Computed values

Formula, Symmetry, System, Functional, Remark, Surface energy per unit area [J/m²]
HfTaN, P4/nmm, (001) surface, DFT-r2SCAN, -, 1.89
realgar (arsenic monosulfide), -, (100) surface, r2SCAN+rVV10, -, 0.17
L12 AlCu₃, Pm3̄m, (111) surface, DFT-r2SCAN, -, 1.47
HfSe2S, P21/m, (101) surface, r2SCAN+rVV10, -, 0.36
barium chromate(VI) (BaCrO₄), I4₁/a, "(213) surface, no spin", DFT-r2SCAN, -, 0.44
VSn₃Ag₈Te₄S₈, Fmm2, (011) surface, r2SCAN+rVV10, -, 0.42
AlFe₃Mn₄, Cm, (111) surface, DFT-r2SCAN, -, 2.09
GdNi2Zn3, P6/mmm, (21-30) surface, DFT-r2SCAN, -, 1.49
AlRhTh, P6̄2m, (112̄0) surface, DFT-r2SCAN, -, 1.45
Al₁₃Rh₄, C2/m, (112̄) surface, DFT-r2SCAN, -, 1.36
Tl6Te3S, P21/c, (121) surface, DFT-r2SCAN, perhaps lowered by a distortion, 0.12
CaIn2P2, P63/mmc, (10-11) surface, r2SCAN+rVV10, may be polar, 0.99
Fe5Co6Al, Immm, (001) surface, RPBE, -, 2.02
BeCdS₂, Pna2₁, (210) surface, DFT-r2SCAN, -, 0.50
Hf2Ti3Ge4, Pnma, (120) surface, DFT-r2SCAN, -, 1.96
AlNi₂CoSi₅, C2/c, "(112̄) surface, no spin", DFT-r2SCAN, -, 1.56
Ta₈La₇SbO₈N₁₆, P1, (012̄) surface, DFT-r2SCAN, -, 1.37
IrNi₂, Cmcm, (131) surface, r2SCAN+rVV10, -, 2.54
chalcopyrite magnesium silicon nitride, -, (102) surface, DFT-r2SCAN, -, 2.38
Sn₂Ba₃, P4/mbm, (110) surface, r2SCAN+rVV10, -, 0.58
Ca2ZnAsN, P4/mmm, (101) surface, r2SCAN+rVV10, -, 0.95
BaGeTeO6, P-6c2, (10-13) surface, DFT-r2SCAN, -, 0.98
Nd₂O₄, C2/m, (201) surface, DFT-r2SCAN, -, 1.00
1T-zirconium(IV) telluride, P3̄m1, (0001) surface, r2SCAN+rVV10, -, 0.18